Calculated properties

Crystal & Symmetry & Theory & Energy of formation [eV/atom] \\
\hline
HfNbN2 & P63/mmc & r2SCAN meta-GGA & -1.50 \\